Simulation summary

formula & space group & method & energy of mixing from TiCo3 and TaCo3 in the I4/mmm structure [meV/atom] & Poisson's ratio (Hill average) & longitudinal speed of sound in a polycrystal [km/s] & transverse speed of sound in a polycrystal [km/s] & elastic Debye temperature [K] \\
\hline
Ta3TiCo12 & Immm & DFT-PBEsol & 1.855 & 0.307 & 5.667 & 2.991 & 439.1 \\